DFT results

With phonons alone in PBEsol, with the spins held in order, at 300 K, we obtain for Mn3Co8Si5 [Pm-3m] a phonon-limited mean free path of electrons at 300 K of 12.9 nm and a phonon-limited resistivity at 300 K of 16.73 μΩ cm.
With phonons alone in PBEsol, with the spins held in order, at 300 K, we obtain for FeCo4Al [C2/m] a phonon-limited mean free path of electrons at 300 K of 20.4 nm and a phonon-limited resistivity at 300 K of 7.37 μΩ cm.
Calculations on FePt8 [P-1] with phonons alone in PBEsol, with the spins held in order, at 300 K yield a phonon-limited mean free path of electrons at 300 K of 5.9 nm and a phonon-limited resistivity at 300 K of 21.55 μΩ cm.
With phonons alone in PBEsol, with the spins held in order, at 300 K, we obtain for FeCo3 [Fm-3m] a phonon-limited mean free path of electrons at 300 K of 39.1 nm and a phonon-limited resistivity at 300 K of 3.66 μΩ cm.